Computed values

crystal & case & theory & remark & log₁₀ of the net reaction rate per surface site (s⁻¹) at 150 °C, side reactions ignored & log₁₀ of the net reaction rate per surface site (s⁻¹) at 250 °C, side reactions ignored & log₁₀ of the net reaction rate per surface site (s⁻¹) at 350 °C, side reactions ignored & log₁₀ of the net reaction rate per surface site (s⁻¹) at 450 °C, side reactions ignored \\
\hline
amorphous HfO2 with 6.7 OH/nm² & reaction O-H* + Mo(cht)(CO)3 → O-Mo(CO)3(cht·H)* (Mo(cht)(CO)3 = tricarbonyl(cycloheptatriene)molybdenum), 1.19 nm² cell, gas at 10 Pa & transition-state theory on ωB97M-V//r2SCAN+rVV10 & r2SCAN+rVV10 missed its lab check on sticking probabilities; a higher saddle may lie on the way; a lower path may exist; one patch of a glass that a learned potential made; the product can fall back, so it assumes a further step that takes 1 s; with estimated vibrations & -11.0 & -10.4 & -11.3 & -12.0 \\